First-principles data

Crystal & Theory & Remark & Result & measured \\
\hline
vertical PtSeS/HfSeS heterostructure of monolayers & HSE06 with r2SCAN's spin-orbit shift & - & calculated bandgap of HfSeS 1.41 eV; calculated bandgap of PtSeS 2.11 eV & - \\
film of hexagonal NbN (10$\bar{1}$1) on RuGa$_{2}$ (111) & r2SCAN+rVV10 & this method failed a lab check: work of separation & interface separation energy 3.20 J m⁻² & - \\
GaAs/In0.5Ga0.5P on GaAs(001) & HSE06 + spin-orbit coupling & - & conduction band offset of In$_{0.5}$Ga$_{0.5}$P with respect to GaAs 0.175 eV; valence band offset of GaAs with respect to In$_{0.5}$Ga$_{0.5}$P 0.461 eV; calculated bandgap of GaAs 1.30 eV; calculated bandgap of In$_{0.5}$Ga$_{0.5}$P 1.94 eV & the interface of Ga0.5In0.5P with GaAs: conduction band offset = 0.221 eV (Ga0.5In0.5P's edge is the higher, film, lattice-matched, from well depth fitted to low-temperature absorption spectrum, infrared intersubband absorption); the interface of In0.5Ga0.5P with GaAs: valence band offset = 0.24 eV (in size, capacitance profiling) \\
film of LaLuO$_{3}$ (100) on InP (110) & r2SCAN+rVV10 with HSE06 band edges & - & valence band offset of LaLuO$_{3}$ with respect to InP -2.15 eV; conduction band offset of LaLuO$_{3}$ with respect to InP 3.03 eV & - \\